First-principles data

Calculations on In2Al4PAs5 in P3m1 (+3.6% shear strain between [1-100] and [11-20]) with rSCAN yield a density of states within about 0.4 eV of the Fermi level of 0.254 states/eV per atom. Calculations on Co6HfZr2Si6 in C2/m (+3% biaxial strain in the (100) plane, other dimensions held) with PBE yield a density of states within about 0.4 eV of the Fermi level of 0.693 states/eV per atom, an energy relative to the unstrained cell of 29.77 meV/atom and a mean in-plane stress, positive in tension of 10.88 GPa. With LAK, we obtain for CdCoO3 in Pm-3m a density of states within about 0.4 eV of the Fermi level of 0.582 states/eV per atom, a spin polarisation near the Fermi level of -71.95 % and a largest spin moment on one atom of 2.241 μB. With PBE, we obtain for Mo2C in Fd-3m a density of states within about 0.4 eV of the Fermi level of 0.550 states/eV per atom. With optB88-vdW, we obtain for TiWMo2Se6Te2 in Cm (-0.5% biaxial strain in the (100) plane) a density of states within about 0.4 eV of the Fermi level of 0.358 states/eV per atom. Calculations on Nb2WMoS8 in P3m1 with GFN1-xTB (tight binding) (remark: doubtful: it relaxed to a cell whose proportions differ from the given one's by over 8%) yield a density of states within about 0.4 eV of the Fermi level of 0.478 states/eV per atom. With AM05, we obtain for CoCu5Sn6 in R-3 a density of states within about 0.4 eV of the Fermi level of 0.456 states/eV per atom. With PBE+D3(BJ), we obtain for InBSb2 in R3 a density of states within about 0.4 eV of the Fermi level of 0.421 states/eV per atom.